Compound; Space group; Case; Method; Density of states within about 0.2 eV of the Fermi level [states/eV per atom]
2H-tantalum disulfide; -; sheet, 4 monolayers; PBE+D3(BJ); 0.735
Sc₃RuC₄; Immm; (100) surface, 4.9-Å-thick slab; PBEsol; 0.748
In₂GaS₄; P3m1; sheet, 1-layer slab; PBEsol+D3(BJ); 0.411
TiNbN₂; I4₁/amd; (001) surface, 4.3-Å-thick slab; PBEsol; 0.767
NbMoAs₄; C2/m; (100) surface, 12.6-Å-thick slab; PBEsol; 0.449
ordered Si₀.₅Sn₀.₅; R3̄m; -; PW91; 0.214
Ru (ruthenium); -; (101̄0) surface, 11.6-Å-thick slab; r²SCAN; 1.126
Pt2Ge3; Pnma; (100) surface, 8.2 Å film; r²SCAN; 0.554